First-principles data

When CuZnP2O7 (C2) is calculated with r2SCAN, the cell parameter a is 6.721 angstrom, the b is 8.195 angstrom and the c is 4.539 angstrom.
When Ti16Nb4C15N (Cm) is calculated with r2SCAN, the cell parameter a is 13.85 angstrom, the b is 8.587 angstrom and the c is 9.787 angstrom.
When V substituting for Ti in Ba2ZrTiO6 (Fm-3m) (1 in 4) is calculated with r2SCAN, the cell parameter a is 8.176 angstrom, the average distance from the dopant site to its 6 nearest neighbors is 1.965 angstrom and the relative change in mean atomic volume is -0.532 %.
When bismuth replacing niobium (site 1 of 3) in Nb3V2CN4 (P3m1) (1 in every 12 substituted) is calculated with r2SCAN, the cell parameter a is 2.912 angstrom, the c is 14.03 angstrom, the average distance from the dopant site to its 6 nearest neighbors is 2.396 angstrom and the relative change in mean atomic volume is 2.010 %.
We ran r2SCAN on Zn substituting for Cu (site 3 of 3) in PdCu6 (R-3m) (1 in 24) and found that its cell parameter a is 4.084 angstrom, its c is 17.61 angstrom, its average distance from the dopant site to its 14 nearest neighbors is 2.687 angstrom and its relative change in mean atomic volume is 0.602 %.
We ran PBEsol on Ti4MnIr (P4/mmm) and found that its cell parameter a is 3.022 angstrom, its c is 9.478 angstrom, its D_calc is 8.416 g/cm3, its mean nearest-neighbour (NN) spacing is 2.605 angstrom and its shortest interatomic distance is 2.556 angstrom.
When CoIn8 (P31m) is calculated with r2SCAN, the cell parameter a is 7.785 angstrom and the c is 4.012 angstrom.
When Pb substituting for Ta in Ta2Co (I4/mcm) (25% Pb) is calculated with r2SCAN, the cell parameter a is 6.157 angstrom, the c is 5.093 angstrom, the average distance from the dopant site to its 15 nearest neighbors is 3.032 angstrom and the relative change in mean atomic volume is 5.144 %.